Simulation summary

1. Ir(CH₃C(O)CC(CH₃)O)/Ir(211): rev-vdW-DF2 shortest bond from adsorbate Ir to surface Ir 2.54 Å, shortest bond from adsorbate O to surface Ir 2.05 Å, shortest bond from adsorbate C to surface Ir 2.08 Å, longest C-C bond length within the adsorbate 1.52 Å, longest C-O bond length within the adsorbate 1.41 Å, Ir-O bond length within the adsorbate 1.91 Å